DFT results

FeCu4Se2S2 (Fmm2); r2SCAN; mean bond length at the Se site for 5-fold coordination: 2.414 angstrom
Rb2AuBi (Cmcm), Pt substituting for Au, 1 in 8; HSE06; a: 11.25 angstrom; unit-cell parameter b: 7.969 angstrom; cell length c: 7.245 angstrom; average of the 2 shortest interatomic distances from the doping site: 2.647 angstrom; relative change in volume per atom: 0.323 %
AuCu (Pmma), neutral Au vacancy, 32-atom cell; r2SCAN; mean outward relaxation of the nearest neighbours around the defect: -0.060 angstrom; displacement d_max of the most displaced host atom: 0.090 angstrom
Cd5Hg2Se7 (P1), neutral Hg-on-Cd antisite (site 3 of 5), 28-atom cell, from the pure elements; AM05 (remark: doubtful: it includes the strain energy of another functional's geometry); formation energy E_f: 0.61 eV